- In4NAs2Sb in #160: LDA N(E) within ~0.4 eV of EF 0.138 states/eV per atom
- beta1-Cu3Al in Fm-3m, Au substituting for Al, 1 in 8: vdW-DF2 N(E) within ~0.4 eV of EF 0.264 states/eV per atom
- VWRu6 in P-6m2: LDA N(E) within ~0.4 eV of EF 1.162 states/eV per atom
- Sc4Al2As5Se in #1: PBEsol N(E) within ~0.4 eV of EF 0.344 states/eV per atom, Voigt–Reuss–Hill shear modulus 43.16 GPa, polycrystalline Young's modulus (Hill) 110.0 GPa, mixing enthalpy with respect to C2/m Sc6As5Se and C2/m Al6As5Se 91.08 meV per atom, polycrystalline Poisson's ratio ν (Hill average) 0.274, longitudinal sound velocity vl (polycrystalline) 5.329 km/s
- Fe6AlGe in #187, neutral iron monovacancy (site 2 of 2), 24-atom cell: LDA N(E) within ~0.4 eV of EF 0.919 states/eV per atom, near-EF spin polarization -33.97 %, total spin magnetic moment of the cell 36.61 μB, maximum atom-resolved spin moment 2.268 μB
- La2BiTe in #141: PBEsol N(E) within ~0.4 eV of EF 0.508 states/eV per atom
- La5Ni2Sb in Fmmm, Sn substituting for Sb, 1 in 4: SOGGA N(E) within ~0.4 eV of EF 1.240 states/eV per atom
- Sr2MgAu4In3 in #21, cadmium on the gold site (site 1 of 3), 1 in 12: r²SCAN N(E) within ~0.4 eV of EF 0.461 states/eV per atom
- Ba2Al7Ge in #115, tin on the aluminum site (site 3 of 5), 1 in 28: HISS N(E) within ~0.4 eV of EF 0.209 states/eV per atom
- Sc5Sb4Se in Immm, neutral Sc interstitial, 30-atom cell: MS1 N(E) within ~0.4 eV of EF 0.451 states/eV per atom
- Y5S6 in C2/m: SOGGA N(E) within ~0.4 eV of EF 0.350 states/eV per atom
- Zr3Ag in Pm-3n, Pd substituting for Ag, 25% Pd: r²SCAN N(E) within ~0.4 eV of EF 1.092 states/eV per atom
- Mg5Pd4Sn in #123: OFR2 N(E) within ~0.4 eV of EF 0.307 states/eV per atom
- HfZr2Rh2NiAl3 in Cm, neutral Hf-on-Rh antisite, 27-atom cell: N12-SX N(E) within ~0.4 eV of EF 0.372 states/eV per atom
- ScAuGa in #187, neutral gold on the scandium site (site 2 of 2), 36-atom cell: mBEEF N(E) within ~0.4 eV of EF 0.452 states/eV per atom
- CaSn2Sb in #123, neutral oxygen interstitial defect, 32-atom cell: PBEsol N(E) within ~0.4 eV of EF 0.470 states/eV per atom
- ZrTaAu8 in Cmmm: HSE06 N(E) within ~0.4 eV of EF 0.420 states/eV per atom
- Hf4ZrSe5Te5 in #156, neutral hafnium monovacancy (site 2 of 4), 45-atom cell: HSE06+D3(BJ) N(E) within ~0.4 eV of EF 0.107 states/eV per atom
- Sc4Ge2O in #139: r²SCAN+SOC N(E) within ~0.4 eV of EF 0.754 states/eV per atom
- Sr2NiTaO6 in I4/m: PBEsol N(E) within ~0.4 eV of EF 0.182 states/eV per atom, near-EF spin polarization 79.11 %, maximum atom-resolved spin moment 0.813 μB
- SrPdIn4 in #11, calcium on the strontium site, 1 in 4: HISS (remark: doubtful) N(E) within ~0.4 eV of EF 0.324 states/eV per atom
- BaPdP in P213: HSE06 N(E) within ~0.4 eV of EF 0.337 states/eV per atom
- Y2AuZn in P4/mmm, Ag substituting for Au, 1 in 8: r²SCAN N(E) within ~0.4 eV of EF 0.629 states/eV per atom
- Hf7Nb12Mo2W7C21 in #146, far pair: r²SCAN+SOC N(E) within ~0.4 eV of EF 0.292 states/eV per atom